DFT results

At the LAK on r2SCAN geometries level, an O atom (bonded to 1 Ga and 2 Zn; 2.55 Å from the defect) at an O vacancy holding two H (charge 0; as two H on metals; the missing O was bonded to 2 In, 1 Ga and 1 Zn; nearest metals In at 2.1 Å, Zn at 2.2 Å, Ga at 2.3 Å, In at 2.6 Å and Zn at 3.0 Å) in InGaZnO₄ in the amorphous state (remark: such values missed their lab check; a learned potential made the glass) shows an oxygen-17 quadrupolar coupling C_Q of 5.29 MHz.